DFT results

Compound; Space group; Case; Theory; Remark; Isotropic hfcc a(³¹P) [MHz]; ³¹P anisotropic hyperfine coupling constant b (A∥ = a + 2b) [MHz]
zinc-blende GaP; F-43m; S on P's site next to a vacancy of Ga, charge 0, spin 1, about C3v symmetry, nucleus: P with 4 Ga at 2.36 to 2.38 Å, 3.93 Å from the atom with the most spin, mean of 6 alike; DD-PBE0 on HSE06 geometries; the isotropic part lacks core polarization; 12.5; 8.41